Simulation summary

Q: What does LDA give for MnIrCoAl (P4/nmm)?
A: The electronic density of states near the Fermi level (within about 0.2 eV) is 0.675 states/eV per atom, the degree of spin polarisation around E_F is 87.36 % and the largest atomic spin magnetic moment is 2.856 μ_B.

Q: What does HSEsol+SOC give for TaNb4C5 (I4/m)?
A: The electronic density of states near the Fermi level (within about 0.2 eV) is 0.287 states/eV per atom.

Q: What does r2SCAN give for Ru8Co (I4/mmm) (on the lattice of Fe8Co)?
A: The electronic density of states near the Fermi level (within about 0.2 eV) is 1.171 states/eV per atom, the degree of spin polarisation around E_F is -6.82 % and the largest atomic spin magnetic moment is 1.747 μ_B.

Q: What does vdW-DF3-opt2 give for SnAlTa4 (I422)?
A: The electronic density of states near the Fermi level (within about 0.2 eV) is 0.727 states/eV per atom.

Q: What does M06-SX give for TaSi3C4 (Amm2) (at 6 GPa)?
A: The electronic density of states near the Fermi level (within about 0.2 eV) is 0.165 states/eV per atom.

Task: estimate the PBEsol result for TiLaP2 (R-3m).
Answer: electronic density of states near the Fermi level (within about 0.2 eV) 0.540 states/eV per atom and average Fermi velocity 4.205 10⁵ m/s

Q: What does vdW-DF3-opt1 give for NbCr6Mo (P4/mmm)?
A: The electronic density of states near the Fermi level (within about 0.2 eV) is 0.564 states/eV per atom.

Q: What does PBEsol give for Zr2FeCo2 (Immm)?
A: The electronic density of states near the Fermi level (within about 0.2 eV) is 1.083 states/eV per atom, the degree of spin polarisation around E_F is -13.67 % and the largest atomic spin magnetic moment is 2.060 μ_B.